First-principles data

compound & symmetry & system & theory & remark & result & measured \\
\hline
Al3PAs2 & P3m1 & (11-20) face, 6.0 Å film & PBE & - & nearest-neighbor distance averaged over all atoms 2.412 Å; z_max − z_min of the slab's atomic positions 4.533 Å; minimum distance between any two atoms 2.339 Å & - \\
Au4SnBi & R3 & Pb substituting for Bi, 1 in 4 & PBEsol & doubtful: it includes the strain energy of another functional's geometry & substitution energy E_sub 0.0 eV & - \\
GaInAsSb & R3m & (11-20) face, 6.4 Å film & LDA & doubtful: the gap is so narrow that the bands may be crossed or inverted & computed smallest direct gap 0.281 eV & - \\
WSSe & P-3m1 & two-dimensional (2D) nanosheet, 2 layers & r2SCAN & doubtful & electron effective mass m* 0.33 mₑ & - \\
rock-salt SnTe & Fm-3m & neutral vacancy on the tin sublattice (V(Sn)), 32-atom cell, Te-rich & PET-OMat-S (machine-learned potential) & - & formation enthalpy 0.0 eV & - \\
CdI2-type HfS2 & - & two-dimensional (2D) nanosheet, 5 layers & LDA & - & cleavage energy Ecl 0.2 J m⁻² & - \\
Al2Ga3InAs6 & P3m1 & neutral vacancy on the arsenic sublattice (V(As)) (site 4 of 6), 36-atom cell & PBE & - & mean outward NN displacement Δr around the defect -0.149 Å; largest host-atom relaxation distance 0.722 Å & - \\
tetragonal SiS2 & - & (110) face, 5.7 Å film & LDA & - & electron affinity 4.7 eV & - \\
Ga2In2Se3Te & P3m1 & cadmium dopant on a gallium site (Cd(Ga)) (next to 1 In and 3 Se), 1 in 8 & PBE+D3(BJ) & doubtful & substitution energy E_sub 0.4 eV & - \\
GeSi3C3Sn & R3m & (11-20) face, 8.4 Å film & LDA & - & ionization potential (IP) 4.6 eV & - \\
Sn3Zn6La2 & P-62m & - & r2SCAN & - & E_f -0.4 eV/atom & - \\
rock-salt PbTe & - & copper dopant on a lead site (Cu(Pb)), 1 in 16 & PBE & - & unit-cell edge length a 6.548 Å; average distance from the impurity site to the 6 nearest atoms 3.051 Å; atomic volume change ΔΩ/Ω0 -0.960 % & - \\
InI & Cmcm & Te substituting for I, 1 in 12 & rev-vdW-DF2 & - & substitution energy E_sub 1.6 eV & - \\
LiTi3S6 & P-3m1 & Zr substituting for Ti (site 1 of 2), 1 in 12 & r2SCAN & doubtful: it includes the strain energy of another functional's geometry & substitution energy E_sub -0.5 eV & - \\
SbAs & R3m & (11-20) face, 8.1 Å film & PBE & doubtful & density of electronic states g(E) within roughly 0.2 eV on either side of the Fermi level 0.096 states/eV per atom & - \\
Hf3NbO8 & I-42m & neutral O vacancy (10-fold site), 24-atom cell & PBEsol & doubtful & density of electronic states g(E) within roughly 0.4 eV on either side of the Fermi level 0.305 states/eV per atom & - \\
NiSb2 & Pnnm & neutral Ni vacancy, 24-atom cell, Ni-rich & PBE & - & formation enthalpy 1.5 eV & - \\
ScIn2GaN4 & R-3m & (11-20) surface, 4.8 Å film & LDA & doubtful: it includes the strain energy of another functional's geometry & surface energy γ 2.2 J m⁻² & - \\
BiK4SbO5 & Amm2 & - & optB88-vdW & - & atomic volume 22 A^3/atom & - \\
kochkarite (Bi4PbTe7) & P-3m1 & neutral antisite lead on the bismuth sublattice (Pb(Bi)) (site 1 of 2), 36-atom cell, from the pure elements & PET-OMAD-S+D3(BJ) (machine-learned potential) & - & formation enthalpy -0.1 eV & - \\
TiTaCAl & R3m & (11-20) face, 4.6 Å film & PBE & - & surface energy γ 2.5 J m⁻² & - \\
GeSb2Te4 & R3m & two-dimensional (2D) nanosheet, 1 layer & LDA & - & cleavage energy Ecl 0.3 J m⁻² & - \\
wurtzite GaN & P63mc & (10-10) face, 11.2 Å film & HSE06@PBE & - & ionization potential (IP) 6.5 eV & GaN (P63mc): ionisation energy 7.5 eV (p-type; sum of electron affinity and band gap) \\
HfSTe & P63mc & two-dimensional (2D) nanosheet, 3 layers & PBE & - & density of electronic states g(E) within roughly 0.2 eV on either side of the Fermi level 0.301 states/eV per atom & - \\